First-principles data

One impact of a neutral 50 eV Ar atom on uncovered MgO(100) substrate (incident along the normal, aimed at a point 0.1 Å from the middle of the widest gap between the top atoms, on a line that passes 1.40 Å from O at the top and 1.45 Å from Mg at the top, slab at 0 K) was studied in r2SCAN molecular dynamics (remark: the total energy wasn't well conserved; one trajectory, not a mean), where its kinetic energy of the atoms that stay (at the run's end, after 525 fs) equals 11.05 eV, its gain in potential energy (at the run's end, after 525 fs) equals 17.83 eV and its energy carried off by the damping that stands for the surrounding solid (at the run's end, after 525 fs) equals 22.68 eV.